DFT results

ScMgGe (P63mc), on the lattice of ScAuGe by SCAN → density of electronic states g(E) within roughly 0.2 eV on either side of the Fermi level 0.543 states/eV per atom
B2 RuAl (Pm-3m) by PBE → density of electronic states g(E) within roughly 0.2 eV on either side of the Fermi level 0.781 states/eV per atom, mean Fermi speed 5.634 10⁵ m/s, ħω_p (directional average) 7.862 eV, product of resistivity and electron mean free path, averaged over directions 5.529 10⁻¹⁶ Ω m²
MoP (P-6m2), at 2 GPa by PBEsol → density of electronic states g(E) within roughly 0.2 eV on either side of the Fermi level 0.377 states/eV per atom, mean Fermi speed 6.381 10⁵ m/s, ħω_p (directional average) 5.599 eV, intraband plasma frequency ω<sub>p</sub> (E ∥ ab) 5.297 eV, Drude ħω_p (c-axis component) 6.158 eV, product of resistivity and electron mean free path, averaged over directions 11.00 10⁻¹⁶ Ω m²
LaAg (Pm-3m) by r2SCAN → density of electronic states g(E) within roughly 0.2 eV on either side of the Fermi level 0.856 states/eV per atom, mean Fermi speed 5.292 10⁵ m/s, ħω_p (directional average) 5.064 eV, product of resistivity and electron mean free path, averaged over directions 12.29 10⁻¹⁶ Ω m²
B33 TiNi (Cmcm) by r2SCAN → density of electronic states g(E) within roughly 0.2 eV on either side of the Fermi level 0.480 states/eV per atom, mean Fermi speed 2.724 10⁵ m/s, ħω_p (directional average) 2.985 eV, product of resistivity and electron mean free path, averaged over directions 21.18 10⁻¹⁶ Ω m²
beta-SrSi<sub>2</sub> by PBEsol → density of electronic states g(E) within roughly 0.2 eV on either side of the Fermi level 0.274 states/eV per atom, ħω_p (directional average) 3.579 eV, intraband plasma frequency ω<sub>p</sub> (E ∥ ab) 3.895 eV, Drude ħω_p (c-axis component) 2.842 eV, product of resistivity and electron mean free path, averaged over directions 24.96 10⁻¹⁶ Ω m², in-plane ρλ product 21.73 10⁻¹⁶ Ω m²
TiTa<sub>3</sub>Al<sub>2</sub>C<sub>2</sub> (P3m1), with the lattice vectors of TiW<sub>3</sub>Al<sub>2</sub>C<sub>2</sub> by r2SCAN → density of electronic states g(E) within roughly 0.2 eV on either side of the Fermi level 0.292 states/eV per atom
Ag (Fm-3m) by r2SCAN (remark: doubtful) → density of electronic states g(E) within roughly 0.2 eV on either side of the Fermi level 0.259 states/eV per atom